DFT results

Experiment gives Ga2O3 (monoclinic, C2/m) a formation enthalpy of -1089.1 kJ/mol (298 K). Within DFT (r2SCAN), α-gallium oxide is found to have an enthalpy of formation of -2.10 eV per atom.

Within WC, AgCu2Zn4 in I4/mmm (on the lattice of MgCu2Zn4) is found to have a N(E) within ~0.2 eV of EF of 0.230 states/eV per atom.

Within SevenNet-l3i5+D3(BJ) (machine-learned potential), pyrophyllite dehydroxylate (Al2Si4O11) (uniaxial strain ε = +0.75% along [010]) is found to have an E(ε) − E(0) of 0.354 meV atom⁻¹ and a uniaxial stress σ (positive in tension) of 1.159 GPa.

Within DFT (r2SCAN), SrLiSF in P4/nmm is found to have a ρ_calc of 3.455 g/cm^3, a nearest-neighbor distance averaged over all atoms of 2.454 angstrom, a unit-cell edge length a of 3.985 angstrom, a unit-cell parameter c of 8.814 angstrom and an avg. NN distance at the Li site (4 neighbors) of 2.449 angstrom.

TaPt in P4/nmm was studied in DFT (LDA), where its stiffness matrix element C13 equals 201.7 GPa, its stiffness matrix element C33 equals 395.7 GPa, its stiffness matrix element C44 equals 137.8 GPa and its Poisson's ratio (Voigt–Reuss–Hill average) equals 0.349.

MoCl3 in R-3c was studied in DFT (PBEsol), where its maximum local spin moment equals 1.760 μ_B.

Within DFT (r2SCAN), InTaO4 in Cmmm (-1% uniaxial strain along [100]) is found to have a frequency of the lowest Γ-point optical mode (negative values denote imaginary frequencies) of -37.24 cm-1.

Hf2RhAu in P4/mmm was studied in PET-OMAD-S (machine-learned potential) (remark: doubtful: it relaxed to a cell whose proportions differ from the given one's by over 8%), where its stiffness matrix element C44 equals 53.40 GPa, its Poisson's ratio (Voigt–Reuss–Hill average) equals 0.400, its aggregate compressional wave velocity VP equals 3.570 km/s, its speed of sound (shear waves, polycrystal) equals 1.455 km/s and its Debye temperature derived from elastic moduli equals 188.0 K.

Within DFT (r2SCAN), Li5BrI4 in I4/mmm is found to have a frequency of the lowest Γ-point optical mode (negative values denote imaginary frequencies) of -105.8 cm-1, a relative permittivity εr (electronic contribution, averaged over directions) of 3.674, a static refractive index n(0) averaged over directions of 1.917 and an optical birefringence (extraordinary minus ordinary) of -0.010.

Within DFT (r2SCAN), NbTi2 in Fd-3m is found to have a ρ_calc of 5.922 g/cm^3, a nearest-neighbor distance averaged over all atoms of 2.807 angstrom, a unit-cell edge length a of 7.508 angstrom and an avg. NN distance at the Ti site (6 neighbors) of 2.654 angstrom.

Within AK13, NbRuP in F-43m is found to have a hole eff. mass (directional harmonic avg.) of 0.648 m0.

Within LDA (VWN), MgSc2O4 in R3m (on the lattice of MgGa2O4) is found to have a calculated band gap of 4.00 eV.

Measurements on IrBiSe (P213) find a = 6.29 Å (pyrite type, 298 K, ordered) and a density of 12.82 g/cm³ (pyrite type, 298 K, ordered, X-ray density). IrBiSe in P213 was studied in hybrid DFT (HSE06), where its unit-cell edge length a equals 6.303 angstrom, its ρ_calc equals 12.73 g/cm^3, its nearest-neighbor distance averaged over all atoms equals 2.593 angstrom and its mean separation ⟨d⟩ between selenium and its 4 closest neighbors equals 2.591 angstrom.

In2O2ClBr in Pmm2 was studied in r2SCAN+D3(BJ), where its maximum phonon frequency at Γ (simulation cell) equals 633.8 cm-1.

Within PET-OMat-S (machine-learned potential), Hg4CdSe2Te3 in Imm2 (in the unit cell of Hg4ZnSe2Te3) is found to have a frequency of the lowest Γ-point optical mode (negative values denote imaginary frequencies) of 15.35 cm-1.

MgCd2Te3 in Cmc2_1 (uniaxial strain ε = -0.75% along [001]) was studied in r2SCAN+D3(BJ), where its calculated band gap equals 1.94 eV.

SrCuAgGeS3Se in P1 was studied in PET-OMat-S (machine-learned potential), where its cell volume per atom equals 23.0 Å^3/atom.

InGaAl2N4 in I-42m (+2.4% biaxial strain parallel to (001)) was studied in PET-OMat-S (machine-learned potential) (remark: without LO-TO splitting), where its ω_max(Γ) equals 627 cm-1.

YWO4 in Cmmm was studied in hybrid DFT (HSE06), where its enthalpy of formation equals -2.61 eV per atom.

SrSnWO6 in P312 was studied in vdW-DF2, where its enthalpy of formation equals -2.52 eV per atom.

Within DFT (r2SCAN), BeGeN2 in I-42d (+2.4% biaxial strain in the (001) plane) is found to have an E(ε) − E(0) of 10.96 meV atom⁻¹ and an average in-plane stress (tensile positive) of 7.933 GPa.

KRhO2 in Fd-3m was studied in TPSS (remark: doubtful: it includes the strain energy of another functional's geometry), where its enthalpy of formation equals -1.04 eV per atom.

Li2GeSSe2 in Imm2 was studied in hybrid DFT (HSE06), where its calculated band gap equals 1.23 eV.

Ti3PtCo2 in P4/mmm was studied in DFT (r2SCAN) (remark: doubtful), where its cell volume per atom equals 14.0 Å^3/atom.